Simulation summary

* a-InGaZnO4 terminated by OH at an areal density of 6.9 nm⁻², band of the symmetric Al-C stretch of CH3 bonded to Al (mixed with the rock of CH3 bonded to Al; one mode per cell) at the reacting site after the step O-H* + AlMe3 → O-AlMe2* + CH4, simulation cell of 1.2 nm²: PBEsol (remark: one small patch, and a learned potential made the glass; the product may have lower forms) mean length of the stretching bonds 1.971 Å